Calculated properties

Crystal  System  Theory  Mean Rh-Ta bond length at the interface with the substrate, added-atom bonds only [Å]
single Ta atom adsorbed on the fcc Rh(100) surface in each periodic cell  surface cell area 116 Å²  r2SCAN  2.59